{"formula": "Ba2CdAl2O6", "sg": "#12", "xc": "HSE06", "computed bandgap energy [eV]": 3.61}
{"formula": "LaAuZn2Ge", "sg": "Fmm2", "xc": "r2SCAN", "computed bandgap energy [eV]": 0.00}
{"formula": "InGa3SbAs3", "sg": "Amm2", "xc": "r2SCAN", "computed bandgap energy [eV]": 0.29}
{"formula": "Cu2SnTe3", "sg": "Imm2", "case": "+0.8% biaxial strain in the (001) plane", "xc": "r2SCAN-L", "computed bandgap energy [eV]": 0.00}